Calculated properties

Q: What does r2SCAN on r2SCAN+rVV10 geometries give for an S atom (bonded to 3 Ru of the surface) of reacted COS (split into CO (on Ru) and S (on Ru)) on bare Ru(0001) (coverage 0.99 per nm²) (remark: other products may be lower)?
A: The ground-state Bader charge of S is -0.46 e, the QTAIM charge of S in the presence of the core hole, including the hole's charge is -0.44 e and the Bader electrons gained by the adsorbate upon core-hole creation (overestimates the charge transfer) is 0.99.

Q: What does r2SCAN on r2SCAN+rVV10 geometries give for an S atom (in C2H5S; bonded to C, and to Si of the surface; accepting an H bond from O) of reacted EtSH (split into C2H5S (on Si) and H (on O)) on dried a-SiO₂ slab with a free OH coverage of 1.4 nm⁻² and strained Si exposed at the surface (adsorbate coverage of 0.69 per nm²) (remark: one small patch, and a learned potential made the glass; the surface is metastable, as it has a lower form; other products may be lower)?
A: The ground-state Bader charge of S is -0.75 e, the QTAIM charge of S in the presence of the core hole, including the hole's charge is -0.40 e and the Bader electrons gained by the adsorbate upon core-hole creation (overestimates the charge transfer) is 0.27.

Q: What does r2SCAN on r2SCAN+rVV10 geometries give for an S atom (bonded to H and C, and to Hf of the surface; donating an H bond to O) of intact adsorbed BuSH on hydroxyl-covered monoclinic HfO₂(1̄11) with OH densities of 2.3 nm⁻² (terminal) and 2.3 nm⁻² (bridging) (adsorbate coverage of 0.76 per nm²)?
A: The ground-state Bader charge of S is -0.17 e, the QTAIM charge of S in the presence of the core hole, including the hole's charge is -0.14 e and the Bader electrons gained by the adsorbate upon core-hole creation (overestimates the charge transfer) is 0.21.

Task: estimate the r2SCAN result for the vacancy-vacancy pair (V_W–V_S) in tungstenite (WS₂) (P6₃/mmc, No. 194) (2H polytype, at the measured lattice, charge 0, atom: S with 2 W at 2.35 to 2.37 Å and 1 S at 3.04 Å, 2.5 Å from the defect).
Answer: ground-state Bader charge of S -0.61 e and change in S Bader charge relative to the perfect crystal 0.07 e

Task: estimate the r2SCAN result for hydrogen in an interstitial position (Hᵢ) in 2H-MoS₂ (2H polytype, at the measured lattice, charge +1, atom: S with 1 H at 1.37 Å and 3 Mo at 2.37 Å, 1.4 Å from the defect).
Answer: ground-state Bader charge of S -0.50 e and change in S Bader charge relative to the perfect crystal 0.12 e

Q: What does r2SCAN on r2SCAN+rVV10 geometries give for an S atom (bonded to 2 Si and Ni of the surface) of adsorbed atomic S on bare NiSi(010), in the setting Pnma, whose b is the shortest axis (coverage 0.89 per nm²) (remark: the thin slab distorts; the surface is metastable, as it has a lower form; a bond of the surface opens)?
A: The ground-state Bader charge of S is -1.12 e, the QTAIM charge of S in the presence of the core hole, including the hole's charge is -0.80 e and the Bader electrons gained by the adsorbate upon core-hole creation (overestimates the charge transfer) is 0.68.

Task: estimate the r2SCAN on r2SCAN+rVV10 geometries result for an S atom (bonded to 2 C, and to Ti of the surface) of intact adsorbed thiophene on pristine TiN (100) facet (adsorbate coverage of 0.86 per nm²).
Answer: ground-state Bader charge of S -0.15 e, QTAIM charge of S in the presence of the core hole, including the hole's charge -0.18 e and Bader electrons gained by the adsorbate upon core-hole creation (overestimates the charge transfer) 0.66

Q: What does r2SCAN (VASP) give for substitutional S on the Si site at the (5,3) triple Shockley stacking fault on the (0001) plane in SiC (P6₃mc, No. 186) (4H, Zhdanov sequence towards the Si face, q = 0)?
A: The Bader charge of S at the site nearest the fault plane is 0.1 e, the d_min(S–C) at the site closest to the fault plane is 1.802 Å, the off-site shift Δr(S) at the site closest to the fault is 0.54 Å, the net atomic charge of S from Bader analysis, far from the fault is 0.3 e, the smallest sulfur–carbon separation well away from the fault is 1.805 Å and the off-center displacement of S far from the fault is 0.25 Å.